DFT results

crystal; space group; case; functional; remark; result
HfSiO4; I41/amd; Cl-on-O substitution (ClO); r²SCAN; -; "Bader charge of the Cl atom in charge state +1 -0.75 e; Bader charge of the Cl atom in charge state -1 -0.65 e"
the reaction Ti(N(CH3)2)2Cl2* → Ti(CH3NCH2)(N(CH3)2)Cl2* + H* on Si-terminated C54-TiSi2(111); -; -; r2SCAN+rVV10//rev-vdW-DF2; this method puts whole depositions too far uphill; ΔE of reaction with adsorbates at infinite separation 0.54 eV
SiOCH, modeled as methylated amorphous SiO2 with 2.8 Si-CH3 and 1.4 OH per nm²; -; dicarbonyl(cyclopentadienyl)(ethyl)ruthenium adsorbed, 1.45 nm² slab cell, gas phase at 10 Pa; transition-state theory on r2SCAN+rVV10; "not checked against measurements; one patch of a glass that a learned potential made; the slab may have a lower form"; log10 θ_mol,eq (fractional, non-reactive) at 250 °C -7.9
reaction Mo(Cp)* → Mo* + (Cp)* on Si-terminated tetragonal MoSi2(112); -; -; rev-vdW-DF2; "this method puts whole depositions too far uphill; the surface itself rearranges"; ΔE of reaction with adsorbates at infinite separation 2.30 eV
gas-phase reaction Al(CH3CH(CH2)CH3)2F → AlH(CH3CH(CH2)CH3)F + CH3C(CH2)CH3; -; -; optB88-vdW//PBE0-D3(BJ); "the same calculation in ωB97M-V missed its lab check on main-group barriers; the saddle lies below the separated products"; activation enthalpy ΔH‡ at 298 K, one step 94.7 kJ mol⁻¹
a-C:H (36 at.% H, C96H54); -; one CO2 molecule, one cell's bottleneck, TS, ring atoms: 17 C, center to nearest atom of undisturbed glass: 1.46 Å, shortest contact: O–H 1.98 Å; r2SCAN+rVV10; "the glass is a bond-switching model; for the intact gas, which may also react with the glass"; "net Bader charge on the molecule -0.08 e; maximum bond length in the molecule 1.172 Å; largest single-atom displacement of the glass network 0.70 Å; strain energy E_strain of the host glass 0.85 eV"
amorphous Si3N4 with 4.3 NH2 and 4.3 NH per 100 Å² of surface; -; "MoO2Cl2 adsorbed on a full inhibitor layer of 1,2-ethanedithiol (bound by ethanedithiol + NH2* → C2H5S2* + NH3; 3.4 per nm²), less one molecule per cell,, 1.16 nm² supercell"; r2SCAN+rVV10; "one patch of a glass that a learned potential made; the reference layer relaxed to a lower form; the slab has a lower form"; "shortest distance from the molecule's O to the surface's H 2.27 Å; shortest distance from the molecule's Cl to the surface's H 2.21 Å; shortest distance from the molecule's Mo to an inhibitor's S 2.77 Å; precursor Mo height above the top non-hydrogen atom of the undisturbed layer -0.9 Å; net Bader charge of the adsorbed molecule -0.20 e"
CH3NC(CH3)NCH2O on Cu(111); -; -; rev-vdW-DF2; -; "net atoms-in-molecules (AIM) charge of the adsorbate -1.00 e; work function change upon adsorption at one adsorbate per 0.9 nm² -1.15 eV; highest unscaled harmonic adsorbate frequency ω_max 3071 cm^-1"
pair of neutral Rb and Lu atoms in vacuum; -; state: lowest found, energy reference: free atoms; scalar-relativistic ωB97M-V; not checked against measurements; "interaction energy at a separation of 0.35 Å 8959.4 eV; interaction energy at a separation of 0.4 Å 6113.7 eV; interaction energy at a separation of 0.45 Å 4311.0 eV; interaction energy at a separation of 0.5 Å 3100.2 eV; interaction energy at a separation of 0.6 Å 1625.0 eV; interaction energy at a separation of 0.7 Å 911.0 eV"
amorphous In-Zn oxide (In:Zn = 1:1); -; In atom (bonded to 5 O at 2.13 to 2.31 Å), defect-free, quenched sample 3; r²SCAN; "such values missed their lab check, which had only other elements; a learned potential made the glass"; "nuclear quadrupole interaction constant C_Q(¹¹⁵In) 137 MHz; EFG asymmetry parameter η 0.73"
polar orthorhombic (Pca21) Hf0.5Zr0.5O2 with Ge on 6.25% of the cation sites; -; (001) film, +1% epitaxial strain, one Hf15Zr15Ge2O64 SQS supercell; r2SCAN+rVV10; -; "mass density ρ 7.978 g/cm³; effective infrared-active mode frequency 284 cm^-1"
fourth transition state in the aqueous cleavage of the Si-N bond of Si(NH2)2F-NHSiH3 (a cluster model of silicon nitride) by water (helped by H2SO4); -; "3 further explicit waters, etchant at 1 mol/L, its parts already together, associative path; at this point: H transfer"; ωB97M-V/SMD//B3LYP-D4; -; "Si-N Wiberg bond order (bond to the leaving group) 0.69; IAO partial charge of the central Si 1.79 e; intrinsic atomic orbital (IAO) charge of the departing nitrogen -1.19 e"
SiH3 adsorbed on bare Ge(100), with buckled dimers (p(2×2)); -; coverage 0.78 per nm², intact; ωB97M-V//r2SCAN+rVV10; the same calculation in r2SCAN+rVV10 missed its lab check; adsorbate binding energy E_b (more negative = stronger binding) -2.52 eV
MgO; -; defect pair of a vacancy on the O sublattice and a Na-on-Mg substitution (VO–NaMg), lowest formation energy configuration for each q; DD-r2SCAN; not checked against measurements; "lowest principal elastic dipole moment at charge -1 and E_F = E_v (positive sign: defect expands the lattice) 6.6 eV; middle eigenvalue of the elastic dipole tensor, charge state -1, E_F at the valence band maximum (positive for lattice expansion) 9.0 eV; maximum eigenvalue of the elastic dipole tensor P_ij for q = -1 and E_F = E_VBM (positive = expansive) 9.0 eV"
In-Ga-O in the amorphous phase (In:Ga at. ratio 2:1); -; "O atom (bonded to 3 In and 1 Ga; 2.55 Å from the defect) at interstitial H (charge -1; as H on metal; nearest metals In at 1.8 Å, In at 2.2 Å, In at 2.5 Å, In at 3.0 Å and In at 3.2 Å)"; LAK on r2SCAN geometries; "such values missed their lab check; a learned potential made the glass; usually not the lowest form at this charge; includes a lasting rearrangement of the glass"; ¹⁷O quadrupolar coupling constant C_Q -3.15 MHz
reaction HF + SiH2F2 → SiHF3 + H2 in aqueous solution; -; pure water as a continuum only, non-dissociated solutes at 1 mol/L; ωB97M-V/SMD//B3LYP-D4; "checked against only a few measurements; the continuum hydrates HF too weakly"; "free-energy change ΔG from reactants to products at 25 °C -117.3 kJ mol⁻¹; electronic energy change of the reaction -113.6 kJ mol⁻¹"
Mo(110) with an adatom; -; reaction Mo(CO)2* + CO(g) → Mo(CO)3* at the added Mo atom (originally bonded to 4 Mo), 1.75 nm² cell; r2SCAN+rVV10; "not checked against measurements; a state may be metastable; a structure isn't fully relaxed"; energy of reaction for ligand uptake -2.45 eV
antipolar o-ZrO2 (Pbca) with 6.25% Y cation substitution compensated by 1.56% vacancies on the O sublattice; -; lattice-matched to the polar phase's (001) plane under +3% biaxial strain, own minimum-energy orientation, cation disorder from a single Zr30Y2O63 SQS; GGA-PBEsol; not checked against measurements; energy relative to the polar orthorhombic Pca2_1 film -20.6 meV per formula unit
gas-phase dissociative electron attachment e⁻ + SnMe3(OH) → SnMe3⁻ + OH; -; -; ωB97M-V//ωB97X-D3(BJ); not checked against measurements; thermodynamic threshold (T = 0 K) 2.52 eV
NiCl2(10-14) carrying one additional NiCl2 formula unit; -; reaction Ni(CH3)* + Cl* + CH4(g) → Ni(CH3)2* + HCl(g) at the added Ni atom (originally bonded to 4 Cl), 1.44 nm² surface cell; rev-vdW-DF2//r2SCAN+rVV10; "not checked against measurements; another spin state is close in energy"; energy of reaction for ligand uptake 1.23 eV
gas-phase dissociative ionization e⁻ + GeH2Me2 → GeHMe2⁺ + H + 2 e⁻; -; -; r2SCAN-D4//ωB97X-D3(BJ); not checked against measurements; thermodynamic threshold (T = 0 K) 10.34 eV
a-InGaZnO4 obtained at a quenching rate of 270 K ps⁻¹; -; random atom, non-defective; r2SCAN ΔSCF; "not checked against measurements; a learned potential made the glass"; "Ga 2p ⟨ΔE_b⟩ over 16 sites (zero at the mean Ga binding energy of the film without defects) 0.07 eV; Ga 2p core-level binding energy shift relative to the Ga average in the defect-free film (minimum over 16 sites) -0.35 eV; highest of 16 site-resolved gallium 2p binding-energy shifts, with the gallium mean in the defect-free film taken as zero 0.59 eV; 1σ width of the Ga 2p core-level shift (CLS) distribution for 16 sites 0.24 eV; Ga 2p BE shift vs. the defect-free film's Ga mean (average of the 10 sites with 4 O as bonded neighbors) 0.13 eV; Ga 2p BE shift vs. the defect-free film's Ga mean (average of the 6 sites with 5 O as bonded neighbors) -0.02 eV"
PtAl; P213; unsupported Ø 0.46 nm nanowire with [110] axial orientation, made, Al4Pt4 per period, 8 atoms in total; r²SCAN; partly reconstructed from the ideal cut; "average change in bond distances from the unrelaxed bulk cut to the optimized geometry -3.7 %; maximum wire width measured from nucleus to nucleus 3.2 Å"
Al in place of one Pt atom 1.0 Å below the Si-terminated PtSi(011) surface; -; axes b < a < c, Al relaxes off the site; BEEF-vdW on rescaled rev-vdW-DF2 geometries; the same calculation in rev-vdW-DF2 missed its lab check on pure metals; "E_sub (Al replacing Pt, solid Al and Pt as references) 1.34 eV; solute segregation energy (zero at the corresponding site 4.0 Å deep, negative where this site is more stable) -0.41 eV"